Simulation summary

Br$_3$Hf$_2$ISe$_4$ (P1, triclinic) by BEEF-vdW → alloy formation enthalpy from the C2/m parent compounds HfSe$_2$I$_2$ and HfSe$_2$Br$_2$ 4.362 meV/atom